DFT results

| Crystal | Space group | System | Theory | Result |
|---|---|---|---|---|
| rutile magnesium fluoride | - | -3% biaxial strain in the (001) plane | CHGNet 0.3.0 (machine-learned potential) | lowest zone-centre optic mode frequency (negative when imaginary) 56.35 cm⁻¹ |
| Y2O2Te (yttrium oxytelluride) | I4/mmm, No. 139 | +2% biaxial strain in the (110) plane | DFT (PBEsol) | lowest zone-centre optic mode frequency (negative when imaginary) 52.46 cm⁻¹; average high-frequency dielectric constant 7.187; long-wavelength refractive index n_∞ averaged over polarisation directions 2.681 |